Computed values

orthorhombic ordered In<sub>0.25</sub>Ga<sub>0.5</sub>Al<sub>0.25</sub> (Pmmm, #47) | DFT (PBEsol) | bulk modulus 55 GPa
triclinic VNIBr<sub>3</sub> (P-1, #2) | r2SCAN+D3(BJ) (remark: doubtful: it relaxed to a cell whose proportions differ from the given one's by over 8%) | bulk modulus 14 GPa
tetragonal TiCuAl<sub>2</sub> (P4/mmm, #123) | EAM (force field) (remark: doubtful: it relaxed to a cell whose proportions differ from the given one's by over 8%) | bulk modulus 78 GPa
trigonal Y<sub>2</sub>LuCd<sub>3</sub> (P-3m1, #164) | PET-OMat-S (machine-learned potential) | bulk modulus 56 GPa
orthorhombic MgGa<sub>2</sub>O<sub>4</sub> (Cmcm, #63) | DFT (PBEsol) | bulk modulus 190 GPa; vs expt.: MgGa2O4 (spinel, Fd-3m): bulk modulus = 192 GPa (single crystal, 298 K, derived from measured elastic stiffnesses)
trigonal CsBaGaCl<sub>6</sub> (P312, #149) | DFT (PBEsol) | bulk modulus 13 GPa
RbAuF6 (R-3m) | DFT (PBEsol) | bulk modulus 14 GPa
monoclinic Na<sub>3</sub>La<sub>3</sub>S<sub>3</sub>Te<sub>2</sub>Se (Cm, #8) | DFT (PBEsol) | bulk modulus 35 GPa
orthorhombic Ba<sub>4</sub>Pt<sub>4</sub>ZnCd<sub>3</sub> (Imm2, #44) | PET-MAD-S 1.6 (machine-learned potential) | bulk modulus 52 GPa
tetragonal SrMg<sub>2</sub>PtIn (I4mm, #107) | PET-OMat-S (machine-learned potential) | bulk modulus 45 GPa
orthorhombic TiSi<sub>2</sub>C<sub>3</sub> (Pmm2, #25) | DFT (PBEsol) | bulk modulus 199 GPa
monoclinic Sr<sub>6</sub>Ir<sub>3</sub>ZnCd<sub>2</sub> (Cm, #8) | DFT (PBEsol) | bulk modulus 24 GPa
monoclinic AgBrCl (P2<sub>1</sub>/m, #11) | vdW-DF-C09 | bulk modulus 26 GPa
ScPtNiGa (P-6m2) | DFT (PBEsol) | bulk modulus 149 GPa
monoclinic Ta<sub>3</sub>Ag<sub>2</sub>Au (C2/m, #12) | HSE06 hybrid DFT | bulk modulus 182 GPa
tetragonal Ag<sub>5</sub>PdSn<sub>2</sub> (I4/mmm, #139) | DFT (PBEsol) | bulk modulus 113 GPa
tetragonal BaLa<sub>2</sub>ZnTe<sub>5</sub> (I4/mcm, #140) | PET-MAD-S 1.6 (machine-learned potential) | bulk modulus 40 GPa
orthorhombic MgCd<sub>3</sub>S<sub>2</sub>Te<sub>2</sub> (Amm2, #38) | PET-MAD-S 1.6 (machine-learned potential) | bulk modulus 46 GPa
SnZrHfBa3O9 (#156) | MACE-MPA-0+D3(BJ) (machine-learned potential) | bulk modulus 152 GPa
monoclinic Cs<sub>2</sub>RbKCl<sub>3</sub>F (Pm, #6) | DFT (PBEsol) | bulk modulus 10 GPa
monoclinic Cu<sub>2</sub>CdSnSeSTe<sub>2</sub> (Cm, #8) | DFT (PBEsol) | bulk modulus 58 GPa
Ti2Zr2BiSb (Cmcm) | PET-OMat-S (machine-learned potential) | bulk modulus 89 GPa
Zr6NiInGa (P-6) | HSE06 hybrid DFT | bulk modulus 113 GPa
trigonal GaB<sub>2</sub>NSb<sub>2</sub> (P3m1, #156) | DFT (PBEsol) | bulk modulus 103 GPa
Zr5WC3 (P3m1) | MACE-MPA-0 (machine-learned potential) | bulk modulus 119 GPa
tetragonal CaAgGa<sub>3</sub> (I-4m2, #119) | PET-OMat-S (machine-learned potential) | bulk modulus 54 GPa
hexagonal LiBeAs (P6<sub>3</sub>mc, #186) | PET-MAD-S 1.6 (machine-learned potential) | bulk modulus 68 GPa
TaTi5C3N3 (P4mm) | PET-MAD-S 1.6 (machine-learned potential) | bulk modulus 260 GPa
RhRuLaP2 (I-4m2) | SevenNet-l3i5 (machine-learned potential) | bulk modulus 98 GPa
KTl2AlF6 (Fm-3m) | BLYP (remark: doubtful: the cell is unstable against strain in DFT) | bulk modulus 39 GPa
tetragonal V<sub>2</sub>Sn (I4/mmm, #139) | PET-OMAD-S (machine-learned potential) | bulk modulus 151 GPa
hexagonal LaHgSi (P6<sub>3</sub>/mmc, #194) | HSE06 hybrid DFT | bulk modulus 80 GPa